DFT results

Compound & Symmetry & System & Functional & Remark & Result \\
\hline
the gas-phase ion-pair formation e⁻ + Pt(OH)(acac) → Pt(acac)⁺ + OH⁻ + e⁻ & - & acac: acetylacetonato & r²SCAN-D4//ωB97X-D3(BJ) & not checked against measurements & 0 K thermochemical threshold energy 8.99 eV \\
Y substituting for Ta in amorphous Ta50Si20N30 & - & site-averaged & DFT-r2SCAN & not checked against measurements; a learned potential made the glass; sites were chosen for an easy hop of the host's atom & attractive interaction energy with a neighbouring Ta vacancy (negative if repulsive) 0.80 eV; energy barrier for hopping into an adjacent Ta vacancy 0.66 eV; vacancy-assisted diffusion activation energy measured from the Ta self-diffusion value (difference of migration barriers, less the binding to the vacancy) -1.94 eV \\
F interstitial in amorphous In-Zn-O (In:Zn = 1:3) & - & site-averaged & HSE06 (relaxed in HSE06) + transition-state theory with r²SCAN prefactors & a learned potential made the glass; not checked against measurements; a lower hop is often missed; one hop doesn't show how mobile it is & log₁₀ of the minimum-barrier F site-to-site hop rate (per s), charge -1, at 100 °C 1.9; log₁₀ of the minimum-barrier F site-to-site hop rate (per s), charge -1, at 250 °C 5.0; log₁₀ of the minimum-barrier F site-to-site hop rate (per s), charge -1, at 400 °C 6.8 \\
isolated slab with 6 metal-atom layers built from bulk P21/c ZrO2 in the (-111) orientation & - & both faces carrying 2 H2O each, Gd-doped (2 Gd for Zr, 1 V_O) per 44 Å² cell, dopants in the middle of the film & one-shot HSE06 on r²SCAN+rVV10 orbitals and geometries & not checked against measurements & E_sol vs. Gd2O3 (bixbyite, consumed) and ZrO2 (monoclinic, released) 0.676 eV per Gd \\
a-In-Ga-O (cation ratio In:Ga = 3:1) & - & In atom (bonded to 5 O; to 6 O without the defect; 3.01 Å from the defect) at interstitial H (charge -1; as H on metal; nearest metals In at 1.7 Å, In at 2.0 Å, In at 3.0 Å, In at 3.3 Å and In at 3.4 Å) & LAK on r²SCAN geometries & such values missed their lab check, which had only other elements; a learned potential made the glass; usually not the lowest form at this charge & C_Q (e²qQ/h) of ¹¹⁵In -212 MHz \\
unsupported (111) nanosheet comprising 6 cationic layers of orthorhombic Pca21-ZrO2 & - & polar axis: c, cell: 1x2 (92 Å²), adsorbates per cell: 2 each of OH⁻ (positive face) and H⁺ (negative face), dopants per cell: 2 Al on Zr sites (middle layers), O vacancies per cell: 1 & r²SCAN on r²SCAN+rVV10 geometries & not checked against measurements; sensitive to the arrangement of H; its sign can depend on which middle layer the dopants took & change in vacuum-level offset upon doping (positive-polarization face minus negative-polarization face) 0.15 eV \\
zincite (ZnO) & - & S-S pair (S_O–S_O), charge +1, spin 1/2, about Cs symmetry, nucleus: Zn with 3 O at 1.94 to 1.95 Å and 1 S at 2.29 Å, 2.29 Å from the atom with the most spin, mean of 2 alike & DFT-HSE06 & this charge is never the stable one & quadrupole coupling constant of ⁶⁷Zn 18.7 MHz; asymmetry parameter η 0.10; Voronoi spin population of the atom 0.002 electrons; spin-up minus spin-down s occupation in the atom's PAW sphere -0.001 electrons; net p-electron spin within the atom's projector augmented-wave sphere -0.002 electrons; atomic d spin population ρ_d (PAW sphere) 0.004 electrons \\
wurtzite AlN & - & vacancy-vacancy pair (V_N–V_Al), spin-polarized, total moment 1 μB at charge state -1 and 0 μB at charge state -2 & HISS + one-dimensional multiphonon theory with HSE06 coupling & a lower electronic state was found; from an extrapolated curve; other routes probably dominate; such values missed their lab check badly, and real capture can be far faster & σ_p (direct multiphonon, 300 K, q = -2) 1.7e-20 cm² \\
cubic Sc2O3 & Ia-3 & vacancy of Sc, on the Sc site with 6 O neighbours at a mean 2.12 Å, net spin 1 μB at charge +2 and 0 μB at charge +1 & DFT-r2SCAN & the same atoms are lower as another defect; the spin is unsure; may be a broken-symmetry spin state & mass-weighted lattice relaxation ΔQ between the +2 and +1 charge states 1.75 amu^½ Å; peak atomic displacement for the +2/+1 charge-state pair 0.14 Å \\
Si & Fd-3m, No. 227 & Zr_Si at the 60° perfect dislocation, Burgers vector 1/2⟨110⟩, line along ⟨110⟩, glide plane (111), core structure: glide set, with a 5/7 ring and its core atoms paired along the line, one defect per 15.4 Å of line & HSE06 on r²SCAN geometries & the same calculation in r2SCAN missed its lab check & defect–dislocation binding energy for q = 0, positive for attraction 1.69 eV \\
adsorbate-free amorphous InGaZnO4 & - & reaction WF6 → WF5* + F* (dissociative adsorption), in-plane supercell area of 1.16 nm² & HSE06-D3(BJ)//r²SCAN+rVV10 & not checked against measurements; one patch of a glass that a learned potential made; other bonds change too & reaction energy ΔE (separated reactants → product) -2.63 eV \\
amorphous phase of In-Ga-Zn-O with 1:4:1 cation stoichiometry & - & In atom (bonded to 6 O; 2.58 Å from the defect) at an O vacancy holding two H (charge +2; as one H on metal and a hydroxyl; the missing O was bonded to 3 Ga; nearest metals Ga at 1.5 Å, Zn at 2.9 Å, Ga at 3.0 Å, Ga at 3.0 Å and Ga at 3.0 Å) & LAK on r²SCAN geometries & such values missed their lab check, which had only other elements; a learned potential made the glass; includes a lasting rearrangement of the glass; the sign means little, as η is near 1 & C_Q (e²qQ/h) of ¹¹⁵In -162 MHz \\
bilayer of WSiGeN4 (N-Si-N-W-N-Ge-N from the bottom) on WSi2N4 in AbBcBbA CbBaBbC stacking & - & stacking sequence read from the bottom up, capital letters denote anions, lattice-matched by strain & HSE06-D3(BJ) on r²SCAN+rVV10 geometries & not checked against measurements; sensitive to the layer spacing, which this method didn't relax & energy of this stacking minus that of AbBcBbA BaAcAaB stacking 67.85 meV per unit cell \\
WN & Pm-3m & B trapped at a vacancy of N, B next to 6 W, including the vacancy's formation, B taken from α-rhombohedral B, removed N referred to the pure element & r²SCAN+rVV10 on rescaled r²SCAN geometries & not checked against measurements; a site further from the vacancy may bind it more & solution energy without ZPE correction 3.02 eV \\
Si0.5Ge0.5(100) slab with one Si-bound OH and one Ge-bound H per dimer, alternating between the two sides of the row & - & reacted AlMe3 (split into C2H7AlO (with OH from the slab, with no bond to the surface) and CH3 (on Si)), surface coverage 0.82 nm⁻² & r²SCAN on r²SCAN+rVV10 geometries & one random arrangement of the alloy; other products may be lower & change in the vacuum energy level from the adsorbate-free to the adsorbate-covered surface 0.24 eV \\
In atom inserted into amorphous Ti37Al27C36 & - & inserted into the largest voids, then relaxed, average over sites & PBEsol on r²SCAN geometries & the same calculation in r2SCAN missed its lab check; a learned potential made the glass; other atoms move most in some hops; an estimate, as the glass settled further at some sites; single hops understate the barrier to diffusion & saddle-point solution energy of the lowest-barrier hop vs. bulk In 2.37 eV \\
a-In-Zn-O (cation ratio In:Zn = 5:1) & - & Zn atom (bonded to 4 O; 3.17 Å from the defect) at an O vacancy (charge +2; the missing O was bonded to 4 In; nearest metals In at 2.0 Å, In at 2.5 Å, In at 2.9 Å, In at 3.0 Å and Zn at 3.2 Å) & LAK on r²SCAN geometries & such values missed their lab check; a learned potential made the glass; includes a lasting rearrangement of the glass & ⁶⁷Zn quadrupole coupling constant (C_Q) 19.6 MHz \\
TiCpCl3 adsorbed on Al-terminated Al3Ti(110) precovered with 7.1 CH3 per nm² & - & 1.4 nm² cell & RPBE//rev-vdW-DF2 & the same calculation in rev-vdW-DF2 missed its lab check on clean surfaces; an adsorbed state may be short-lived; the layer has a lower arrangement that the search missed; the layer is metastable; it binds differently on the clean surface & change in adsorbate binding energy from the clean surface (positive = weakened, negative = strengthened) 0.26 eV \\
GaAs & F-43m, No. 216 & manganese on the gallium sublattice at the Ga core of an undissociated 60° perfect dislocation, Burgers vector 1/2⟨110⟩, line along ⟨110⟩, glide plane (111), core structure: glide set, with a 5/7 ring and a single period, one defect per 16.0 Å of line & HSE06 on r²SCAN geometries & the same calculation in r2SCAN missed its lab check in Si & defect–dislocation binding energy for q = 0, positive for attraction 0.63 eV \\
monolayer of MoS2, then modified (S replaced by 2 O: 5.7 per nm²) & - & recoil ejection of Mo from the surface, surface-normal outward recoil, Mo with 3 Mo-S / 3 Mo-O bonds to the surface, 3.67 Å below the topmost atom, lateral cell 1.40 nm², 0 K & r²SCAN+rVV10 on r²SCAN geometries & not checked against measurements & energy required to fully detach neutral Mo without re-optimisation of any atomic positions 13.50 eV \\
pristine C54 TiSi2(001) & - & surface Ti atom (bonded to 8 Si, and to S of the adsorbate; level with the adsorbate-free surface's top heavy atom) beside reacted SO2 (split into 2 × O (on Si and Ti) and S (on Si and Ti)), surface coverage 0.64 nm⁻² & r²SCAN ΔSCF on r²SCAN+rVV10 geometries & its lab check passed, but had no case like this; the thin slab distorts; the surface is metastable, as it has a lower form; other products may be lower & Ti 2p3/2 binding energy shift relative to the substrate peak 0.62 eV; Ti 2p3/2 initial-state shift vs. the substrate line 0.88 eV; core-hole screening contribution to the Ti 2p3/2 BE shift relative to the substrate signal -0.26 eV \\
aqueous cleavage of the Si-C bond of SiF3-C≡CH (a cluster model of a low-k film, as made or after a plasma) by OH⁻ & - & associative attack at 1 molar etchant, with 3 more water molecules included explicitly & PBE0-D3(BJ)/SMD//B3LYP-D4 & this method missed its lab check; no saddle was found, so a constrained structure stands in for it & ΔG‡(TS1) vs. separated reactants (Si–O formation + H transfer, 25 °C) 35.7 kJ mol⁻¹ \\
ordered Mg0.5Zn0.5O & Pmc21, No. 26 & Re substituting for Mg, ordered alloy, chemical potentials referenced to the elemental phases & DFT-HSE06 & a hybrid suits this metal reservoir poorly; not checked against measurements & E_form (E_F at midgap) 5.00 eV; energetically most favorable charge state, Fermi level halfway between VBM and CBM 3 e; formation energy at the VBM for charge state +4 -1.49 eV; formation energy at the VBM for charge state +3 -0.80 eV; formation energy at the VBM for charge state +2 1.25 eV; formation energy at the VBM for charge state +1 4.42 eV \\
OH⁻-mediated Ge–Ge scission of Ge(SiH3)2(OH)-GeH3 (a cluster representing SiGe) in aqueous medium & - & associative attack at 1 molar etchant, with 3 more water molecules included explicitly & r²SCAN-D4/SMD//B3LYP-D4 & this method missed its lab check; ωB97M-V's barriers for Ge and SiGe are far above those from measured etch rates & overall free-energy barrier ΔG‡ (25 °C, largest climb from the reactants or any earlier minimum) 69.2 kJ mol⁻¹; log10 of the reaction rate per bond in 1/s from the Eyring equation at 25 °C with 1 M etchant 0.7 \\